DFT results

GeSe (P63/mmc) / LDA (remark: doubtful: it includes the strain energy of another functional's geometry) / energy difference ΔE vs. the rock salt (B1) structure: 79.99 meV/atom
nickel monosilicide (NiSi) (Pmmn), under biaxial strain of +2.4% in the (100) plane / RPBE / average DOS within approximately ±0.2 eV of the Fermi level: 0.270 states/eV per atom / mean Fermi speed: 5.554 10⁵ m/s